RhMnCaAsP (Imm2, No. 44) / SG4 / average volume per atom: 15.9 Å^3/atom
SnZnKRb (P21/m, No. 11), +3.6% (001) biaxial strain / r2SCAN meta-GGA / average volume per atom: 38.4 Å^3/atom
ScGa2N3 (Cmc21) / GGA-PBEsol / average volume per atom: 12.2 Å^3/atom
WLa6O12 (R-3, No. 148) / r2SCAN meta-GGA / average volume per atom: 16.0 Å^3/atom
CuZn2As (Fm-3m, No. 225) / DFT-LDA / average volume per atom: 14.4 Å^3/atom
Ga2V2Y (I4/mmm, No. 139) / r2SCAN meta-GGA / average volume per atom: 17.5 Å^3/atom
Al2BaSiSe6 (P1, No. 1), +1.2% (010) biaxial strain / HSE06 hybrid DFT / average volume per atom: 27.4 Å^3/atom
Cd4SnGeO8 (C2/m), +0.5% biaxial strain in the (010) plane / MACE-MPA-0 (machine-learned potential) / average volume per atom: 14.0 Å^3/atom